Calculated properties

amorphous Ga-Zn oxide (Ga:Zn = 5:1), Ga atom (with a share of the trapped electrons; neighbours O at 1.87, 1.89 and 1.95 Å; nearest metal Ga at 2.39 Å; 4.68 Å from the defect) at interstitial H (charge -1; as a hydroxyl; nearest metals Ga at 2.4 Å, Zn at 2.5 Å, Zn at 2.5 Å, Ga at 2.6 Å and Ga at 2.7 Å) by HSE06 on r²SCAN geometries (remark: such values missed their lab check; a learned potential made the glass; metals trap two of the electrons; includes a lasting rearrangement of the glass; the sign means little, as η is near 1) => ⁷¹Ga quadrupole coupling constant (C_Q) 20.9 MHz, quadrupolar asymmetry parameter ηQ 0.98
pyridine adsorbed on GaN(10-10), with one NH2 on each top Ga and one H on each top N, molecularly adsorbed at 1.01 per nm² by HSE06-D3//r²SCAN+rVV10 (remark: not checked against measurements) => adsorption energy (negative if bound) -0.55 eV
ZrCl4 adsorbed on Br-terminated Si(100)-(2×1) with one Br per dimer atom, molecularly adsorbed at 0.85 per nm² by RPBE-D3//r²SCAN+rVV10 (remark: not checked against measurements) => adsorption energy (negative if bound) -0.32 eV
hydroxylated (1-102) surface of α-Al2O3, with terminal and bridging OH at 4.1 and 4.1 nm⁻² respectively, etch step *Al + *OH + HCl(g) → *Al-Cl + H2O(g) (HCl turning OH into H2O), A_cell = 1.22 nm² by r²SCAN+rVV10 => zero-point contribution to ΔE_rxn from separated reactants to separated products 0.05 eV
elementary step CH3C(C)NCCHN* → CH3C(C)NC* + HCN* on CoAl(110) (Al/Co termination) precovered with 3.3 AlCl per nm², slab cell with a surface area of 0.91 nm² by RPBE//rev-vdW-DF2 (remark: not checked against measurements) => ΔEr (each adsorbed species calculated separately) -0.85 eV
α-quartz SiO2, Mg-on-Si substitution paired with a Sn-on-Si substitution, charge -1, spin 1/2, about C1 symmetry, nucleus: Si with 4 O at 1.61 to 1.62 Å, 5.42 Å from the atom with the most spin by HSE06 (remark: HSE06, which gave the structure, may spread the hole too far; the isotropic part lacks core polarization) => smallest-magnitude principal value of the ²⁹Si hyperfine tensor 0.38 MHz, ²⁹Si A-tensor principal component of second-largest magnitude 0.95 MHz, silicon-29 hyperfine interaction along the principal axis of strongest coupling 1.03 MHz
non-crystalline Ga2O3, Ga atom (with a share of the trapped electrons; neighbours O at 1.88, 1.92 and 2.06 Å; nearest metal Ga at 2.54 Å; 1.38 Å from the defect) at an O vacancy holding one H (charge -1; as H on metal; the missing O was bonded to 3 Ga; nearest metals Ga at 1.4 Å, Ga at 1.5 Å, Ga at 2.6 Å, Ga at 2.8 Å and Ga at 3.4 Å) by r²SCAN ΔSCF (remark: not checked against measurements; a learned potential made the glass; the structure isn't a minimum in HSE06; metals trap two of the electrons; without the cell's charged background, about 0.2 eV higher per unit of positive charge) => core-electron binding energy shift ΔCEBE of Ga 2p from the Ga mean in the defect-free film -0.38 eV
reaction Ir(MeCp)(cod)* → Ir(MeCp)* + cod* on Ir(211), cod: 1,5-cyclooctadiene by RPBE//rev-vdW-DF2 (remark: an adsorbate's ring lies on the surface, and has nearly left its metal; DFT didn't follow the whole path; an earlier saddle may be higher) => barrier height from the adsorbed reactant to the transition state 0.85 eV
aqueous-phase Ge–Ge cleavage reaction of Ge(GeH3)(OH)2-GeH3 (a cluster model for Ge) with HF, 1 M etchant, no further explicit water, direct path not via an adduct by LC-ωPBE-D3(BJ)/SMD//B3LYP-D4 (remark: this method missed its lab check; ωB97M-V's barriers for Ge and SiGe are far above those from measured etch rates) => activation free energy at 25 °C (largest rise from the reactants or any earlier minimum) 183.9 kJ mol⁻¹, log10 k (Eyring, per bond, k in s⁻¹, 25 °C, 1 M etchant) -19.4
Ta(110) (clean surface), C atom (in C5O5W; bonded to O and W; one of 2 alike) of reacted W(CO)6 (split into C5O5W (on Ta) and CO (on Ta)), coverage 0.81 × 10¹⁴ cm⁻² by r²SCAN on r²SCAN+rVV10 geometries (remark: other products may be lower) => C Bader charge (ground state) 0.85 e, Q_Bader of C (final state, incl. core-hole charge) 0.20 e, gain in QTAIM electron population of the adsorbate due to the core hole (exaggerates the charge transfer) 0.93, max–min spread in initial-state C 1s chemical shifts among like atoms 0.18 eV
symmetric Σ5 [001] tilt grain boundary on the (210) plane of CsCl-type RuAl containing Ti in place of Ru, 0.84 solutes per nm² of boundary by r²SCAN (remark: not checked against measurements) => minimum E_seg with respect to an equivalent bulk RuAl site (negative if bound) -1.92 eV
amorphous 2:1:3 indium-gallium-zinc oxide, Zn atom (bonded to 4 O; 3.82 Å from the defect) at an O vacancy holding one H (charge +1; as H on metal; the missing O was bonded to 3 In; nearest metals In at 2.1 Å, In at 2.2 Å, In at 2.6 Å, Ga at 2.7 Å and Ga at 3.2 Å) by r²SCAN (remark: such values missed their lab check; a learned potential made the glass) => C_Q (e²qQ/h) of ⁶⁷Zn -16.9 MHz, quadrupolar asymmetry parameter ηQ 0.87
2H-WS2 (P63/mmc) with Sb on 1% of the S sites (3.7×10²⁰ cm⁻³), bulk layered crystal, periodic array of neutral dopants, at the undoped r2SCAN+rVV10 lattice, no spin-orbit coupling by TASK on r²SCAN+rVV10 geometries (remark: not checked against measurements) => EC at 0.25 of K→H minus E_CBM (undoped host) 0.022 eV, change upon doping in the energy offset from the CBM of the conduction valley at fractional position 0.25 on the path from K to H 0.025 eV
glassy ZnSnO3, reaction Zn-O + HCl → Zn-Cl + H-O of one molecule with one Zn-O bond, min. found across such bonds by r²SCAN+rVV10 (remark: this method missed its lab check on reaction energies; a learned potential made the glass; the search is unsure in glasses with a metal; includes a lasting rearrangement of the glass) => ΔrE relative to the infinitely separated molecule and glass, negative if exoergic -0.62 eV
ferroelectric orthorhombic (Pca2_1) Hf0.5Zr0.5O2(111) sandwiched between short-circuited Rh(111) electrodes, 6 cation planes thick, ordered alloy, fcc Rh strained to fit the film, abrupt single-domain model, polarization counted from cubic fluorite, with 1/2 O removed for each outermost cation at its top interface, polarized toward the top interface, at the interface that the polarization points away from by r²SCAN+rVV10 (remark: not checked against measurements) => d(outermost film cations–first electrode plane) 2.86 Å, first-layer buckling of the electrode 0.13 Å, QTAIM charge per unit area on the closer half of the electrode 0.87 e/nm², average Bader charge of the film's outermost O atoms -1.23 e, Δz_max of the film's O beyond its outermost cations 0.97 Å
Si diffusion along the coincidence interface of Rh(111) with bcc Ta(110), 6:5 lattice match, 19.5° rotation, strains of -0.4% and -2.4% in Ta by PBEsol (remark: the same calculation in r2SCAN missed its lab check; an idealized interface; metastable, as the host can rebuild around the defect) => segregation energy relative to the most stable site in bulk Rh (negative = favourable) -0.10 eV
tetragonal HfSiO4 in I41/amd, no. 141, B-on-Si substitution paired with a F-on-O substitution, in the q = 0 charge state by r²SCAN (remark: such values missed their lab check) => initial-state O 1s core-level binding energy shift relative to the pristine crystal for an atom 3.8 Å from the defect center (higher value of 2 inequivalent site types at that distance) 0.16 eV, O 1s XPS binding energy shift from the pristine host (initial-state approximation, one atom 4.0 Å away from the defect center) -0.05 eV, O 1s XPS binding energy shift from the pristine host (initial-state approximation, one atom 5.0 Å away from the defect center) 0.10 eV
rhombohedral YOF in R-3m, Au on Y's site, in the growth that favours it most, with chemical potentials relative to the elements of 0 eV for Au and -8.27 eV for Y by r²SCAN with HSE06 band edges (remark: not checked against measurements) => defect formation energy at the valence band maximum (q = 0) 3.26 eV, defect formation energy at the valence band maximum (q = -1) 6.10 eV, defect formation energy at the valence band maximum (q = -2) 9.24 eV, E_form (EF at midgap) 2.61 eV
the transition state of the gas-phase silylation Ir(hfac)(CO)2 + Si2H6 → Ir(SiH3)(CO)2 + SiH3OC(CF3)(CHC(CF3)(O)), singlet path, step 1 of 2; hfac: hexafluoroacetylacetonate by ωB97X-D3(BJ) => length of the Ir–O bond that is cleaved in the reaction 2.08 Å, Ir-O MBO (bond broken on reaction) 0.74, scissile Si–Si bond distance 2.45 Å, Mayer index for the Si–Si bond that undergoes scission 0.85, d(Ir–Si) for the bond formed by the reaction 2.63 Å, Ir-Si Mayer bond order (bond formed by the reaction) 0.33
rhombohedral Bi2Se3 in R-3m, Mg on Bi's site, with the pure elements as reservoirs by rev-vdW-DF2 with HSE06 band edges (remark: not checked against measurements) => E_form (EF at midgap) -1.34 eV, favoured charge state with the Fermi energy at the middle of the band gap -1 e
gas-phase ion-pair formation e⁻ + Al(OEt)3 → Al(OEt)2⁻ + OEt⁺ (rearranged) + e⁻ by CCSD(T)//ωB97X-D3(BJ) (remark: not checked against measurements) => 0 K thermochemical threshold energy 9.71 eV
CoSi2 in Fm-3m, V on Co's site, rich limits set by the pure elements or spontaneous vacancies, ignoring other compounds by r²SCAN (remark: not checked against measurements) => defect formation energy of dissolved V, Co-rich chemical potentials, bulk V reference 2.14 eV, defect formation energy of dissolved V, Si-rich chemical potentials, bulk V reference 0.91 eV
the gas-phase abstraction Ti(CH3)Cl3 + CH3 → Ti(CH2)Cl3 + CH4 by ωB97X-D3(BJ) => d(C-H) for the reacting bond of reactant 1 1.10 Å, Mayer's bond order for the reacting carbon-hydrogen bond in the first-listed reactant 0.91, Hirshfeld charge of Ti in the first reactant 0.45 e, Hirshfeld charge of C in the first reactant -0.24 e
Cl-covered Ge(001)-2×1, neutral Se atom on Ge's site, 1.28 nm² cell by r²SCAN+rVV10 => average bond distance ⟨r⟩ to the surrounding host atoms for Se in the second atomic plane 2.60 Å, mean bond length of Se to its host neighbors in the third layer, inter-row site 2.63 Å, d̄(Se–host), fourth layer, inter-row site 2.62 Å, average Se bond length to host neighbours, layer 4 (under a dimer row) 2.58 Å, average bond length between a Se atom in the sixth atomic layer and its host neighbors 2.61 Å, average length of the Se–host bonds in the ninth atomic layer 2.61 Å